Within PBE, ordered PtGe$_{0.25}$Si$_{0.75}$ (space group Pm, No. 6) is found to have an average volume per atom of 15.8 A^3/atom.
HfWTi$_{2}$Si$_{4}$ (space group Pm, No. 6) (under biaxial strain of +1.5% in the (001) plane) was studied in PET-MAD-S 1.6 (machine-learned potential), where its average volume per atom equals 15.2 A^3/atom.
Within PBEsol, Sr2TiRuO6 (space group P4/mmm) (+0.8% biaxial strain in the (001) plane) is found to have an average volume per atom of 12.0 A^3/atom.
Within PBE, ordered Hf$_{0.5}$Ti$_{0.5}$O$_{2}$ (space group P2$_{1}$/c, No. 14) is found to have an average volume per atom of 11.8 A^3/atom.